DFT results

r2SCAN+rVV10 gives trigonal K6ScHf2Te6Cl3 (space group P-31m) (remark: the magnetic order is undecided) a net moment of 0.01 μB/atom.
DFT (PBEsol) predicts that tetragonal Li6SnGe (space group P4/mmm) has a density of 3.05 g/cm³, an energy above competing phases of 21 meV/atom and a states at Fermi level of 0.32 per eV per atom.
Boltzmann transport with scattering in proportion to the density of states (r2SCAN's bands fitted to HSE06's, with spin-orbit coupling) predicts that orthorhombic Sb2Te3 (space group Pnma) (temperature: 600, bands: hse06, doping: 19) has a Seebeck coefficient with 10¹⁹ electrons per cm³ at 600 K, with scattering in proportion to the density of states of -256 μV/K and a Seebeck coefficient with 10¹⁹ holes per cm³ at 600 K, with scattering in proportion to the density of states of 179 μV/K.
HSE06 hybrid DFT predicts that Li2Cd(CN2)2 (space group P-3m1) has a volume of 11.9 Å³/atom.
r2SCAN meta-GGA gives tetragonal Ti4ON4 (space group I4/mmm) a volume of 10.1 Å³/atom.
r2SCAN+U predicts that monoclinic SnMo2O6 (space group P2_1/c) has a shear modulus of 93 GPa and a Young's modulus of 246 GPa.
r2SCAN+rVV10, for the best-conducting or the mean polarisation gives cubic SbTe (space group Fm-3m) an energy of the lowest plasmon for the best-conducting or the mean polarisation of 5.45 eV.
r2SCAN meta-GGA predicts that tetragonal TaNb9O (space group P4/mmm) has a shear modulus of 33 GPa and a Young's modulus of 93 GPa.
r2SCAN+rVV10 predicts that orthorhombic AgNbSe3 (space group Pnma) has a volume of 25.0 Å³/atom.
r2SCAN0 predicts that monoclinic Tm2ZrO5 (space group C2/m) (remark: without LO-TO splitting) has a top optical phonon of 822 cm-1.
DFT (PBEsol) predicts that orthorhombic CaAl2SiS6 (space group Cmce) has a calculated band gap of 2.95 eV.
harmonic phonons in HSE06 (as a correction to r2SCAN's) predicts that cubic SrGeO3 (element: Sr) has a root-mean-square displacement of Sr along one axis at 0 K by HSE06 of 0.0371 Å and a root-mean-square displacement of Sr along one axis at 298 K by HSE06 of 0.068 Å.
r2SCAN+rVV10 predicts that the (02-21) facet of rhombohedral TiNb3Te3I5 (space group R3m) (remark: may be polar) has a surface energy of 0.43 J/m2.
DFT (PBEsol) predicts that tetragonal Ba2Pd (space group P4_2/mnm) (wavelength: 633, thickness: 10) has a least plasma energy over polarisations of 1.90 eV, a ratio of the second-greatest to the greatest of the three principal plasma energies of 0.99, a reflectance at 633 nm of 54 %, a plasmonic quality −ε1/ε2 at 633 nm of 0.56, a lightness L* of 72 and a redness a* of 6.
r2SCAN meta-GGA predicts that tetragonal Pd3Ag2Au3 (space group I-4m2) has a density of 14.24 g/cm³, an energy above competing phases of -2 meV/atom, a cohesive energy of 3.64 eV/atom and a states at Fermi level of 0.22 per eV per atom.
r2SCAN meta-GGA gives tetragonal Rb2ZrAs2 (space group P4_2/mcm) an electronic permittivity of 6.27.